Computed values

r2SCAN and r2SCAN+rVV10 gives V2O5 (P21/c) an ε(0) of 17. In experiments on V2O5 (Pmmn), the static permittivity is 13.84.
r2SCAN gives InRuNbMg (F-43m) an ε(0) of 54.
r2SCAN predicts that Ruddlesden-Popper HfSr2O4 (I4/mmm) has an ε(0) of 66.
r2SCAN predicts that CdPbOCl2 (P2_1/c) has an ε(0) of 14.
r2SCAN+U and HSE06 predicts that V3HfO9 (Cc) has an ε(0) of 13.
r2SCAN predicts that CdLi2SiS4 (Pmn2_1) has an ε(0) of 7.
r2SCAN and r2SCAN+rVV10 gives PbAsF7 (P-1) an ε(0) of 17.
r2SCAN gives Ba2LiB5O10 (P2_1/m) an ε(0) of 8.
r2SCAN gives SrLiB3S6 (Cc) an ε(0) of 7.
r2SCAN gives PdSr2O4 (Pbam) an ε(0) of 13.
r2SCAN gives Ba2Cu2O3 (C2/m) an ε(0) of 10.
r2SCAN gives Ca4NF5 (Immm) an ε(0) of 10.
r2SCAN and r2SCAN+rVV10 gives Al3GaSb4 (P-43m) an ε(0) of 12.
r2SCAN gives AlIn2N3 (Cmc2_1) an ε(0) of 11.
r2SCAN predicts that Sn3(PO4)2 (tin(II) phosphate) (P2_1/c) has an ε(0) of 8.
r2SCAN predicts that Bi7O5F11 (C2) has an ε(0) of 32.